First-principles data

When a Zn atom (bonded to 4 O at 1.97 to 2.06 Å) in InGaZnO4 in the amorphous phase (non-defective cell, melt-quench realization 2) is calculated with r²SCAN (remark: such values missed their lab check; a learned potential made the glass), the electric quadrupole interaction constant C_Q(⁶⁷Zn) is -19.4 MHz and the electric-field-gradient (EFG) asymmetry η is 0.65.
When Cl on a Ru site at the Σ7 (321)[-111] symmetric tilt grain boundary of CsCl-structured RuAl (X_Ru substitutional at the GB, distance to GB plane 1.0 Å, one X atom per 1.00 nm²) is calculated with r²SCAN (remark: not checked against measurements; the solute relaxes over 1 Å off that site), the impurity segregation energy with respect to a substitutional lattice site in bulk RuAl (negative if bound) is -1.30 eV.
We ran transition-state theory on HSE06-D3(BJ)//r²SCAN+rVV10 on the reaction C2H3O2* + H2O → AcOH + OH* at a full inhibitor layer of acetic acid (bound by AcOH + OH* → C2H3O2* + H2O; 3.9 per nm²) on amorphous Ta2O5 with 4.7 OH per nm² (1.27 nm² cell, gas at 10 Pa) (remark: r2SCAN+rVV10 missed its lab check on layers' densities and losses; one patch of a glass that a learned potential made; the reference surface relaxed to a lower form; the slab has a lower form) and found that its Ea for desorption of the gaseous product (Arrhenius, 250 °C) is 1.33 eV, its base-10 logarithm of the product desorption rate constant in s⁻¹ at 250 °C is 5.1 and its log10 of the reactive sticking coefficient at 250 °C is -4.6.
When ZrO2:Y (Pca2₁, 6.25% cation-site substitution, 1.56% of O sites vacant for charge balance) (epitaxially strained to the (001) plane of the polar phase at +2% biaxial strain, in its own lowest-energy orientation, single Zr30Y2O63 SQS) is calculated with DFT-LDA (remark: not checked against measurements), the energy relative to the polar o-phase (Pca2_1) film is -12.7 meV per formula unit.
When wurtzite AlN doped with 16.7% Er on the cation sites (zero stress, one Al40Er8N48 special quasirandom structure (SQS)) is calculated with r²SCAN+rVV10, the mass density ρ is 4.706 g/cm^3, the effective polar phonon frequency for E ⊥ c is 611 cm-1 and the effective frequency of polar phonons polarized along c is 530 cm-1.
When an inhibitor layer of 2,2,6,6-tetramethyl-3,5-heptanedione (enol) (bound by Hthd → C11H19O2* + ½ H2) on bare Mo(110) surface (in-plane cell area 1.54 nm²) is calculated with rev-vdW-DF2//r²SCAN+rVV10 (remark: r2SCAN+rVV10 missed its lab check on layers' densities and losses), the saturation coverage, until sites run out or further molecules gain over 2.0 eV less than the first is 1.3 molecules per nm².
When a neutral Ag atom interacting with a neutral Ta atom in vacuum (lowest electronic state found, classical scattering, repulsive part of the potential, Ta projectile on a stationary Ag target, lab-frame energy) is calculated with scalar-relativistic r²SCAN (remark: not checked against measurements), the Sn at 268 eV is 634 eV Å², the Sn at 803 eV is 1250 eV Å², the Sn at 2677 eV is 2470 eV Å² and the Sn at 8032 eV is 4210 eV Å².
We ran DFT-LDA on ZrO2:Ca (Pca2₁, 3.12% cation-site substitution, 1.56% of O sites vacant for charge balance) (single-domain (111) epitaxial film at -1% in-plane biaxial strain, single Zr31CaO63 SQS, 1 ∥ long axis, 3 ∥ polarization defined relative to the fluorite phase) (remark: not checked against measurements) and found that its C44 is 83 GPa, its C55 is 87 GPa and its C66 is 121 GPa.
We ran r²SCAN on heavily B-doped 4H-SiC (P6_3mc) with 2.78% substitution on the Si sublattice (1.3×10²¹ cm⁻³) (periodic supercell, dopant charge state q = 0, h site next to 4 C, undoped r2SCAN cell parameters, site point group 3m, SOC not included) (remark: not checked against measurements; another form is close in energy, and other methods may prefer it) and found that its zone-folding-corrected Fermi velocity ratio vF(doped)/vF(undoped band) is 1.01, its spectral weight retained by the unfolded band at EF is 88 %, its B-projected weight of the band at EF is 2.0 % and its contribution of the replaced host atom to the band at the Fermi surface before doping is 0.7 %.
We ran HSE on Sc3MgRu2 (space group P4/mmm) (remark: not checked against measurements) and found that its Sharvin conductance per unit area through the (001) plane is 0.555 ×10¹⁵ S/m², its Sharvin conductance per unit area through the (100) plane is 0.521 ×10¹⁵ S/m², its Sharvin conductance per unit area through the (110) plane is 0.591 ×10¹⁵ S/m², its Sharvin conductance per unit area through the (101) plane is 0.566 ×10¹⁵ S/m², its Sharvin conductance per unit area through the (111) plane is 0.603 ×10¹⁵ S/m² and its orientation-averaged ballistic conductance per unit area is 0.602 ×10¹⁵ S/m².
When interstitial fluorine in amorphous gallium zinc oxide (Ga:Zn = 5:1) (fluoride site at q = -1, F–Ga bond lengths 1.96 and 2.06 Å, Fermi level at the CBM, referenced to ½F2) is calculated with HSE06 (relaxed in HSE06) (remark: a learned potential made the glass; not checked against measurements; one site in one model), the formation energy at charge -1 is -3.88 eV.
We ran HISS on oxygen vacancy in amorphous In–Ga–O (In:Ga = 1:2) (remark: a learned potential made the glass; leaves out levels buried in the valence band; some of its traps are shallow in r2SCAN, and may ionise in a larger cell) and found that its site-to-site spread (SD) of the occupied defect Kohn-Sham eigenvalue, charge state 0 is 0.54 eV.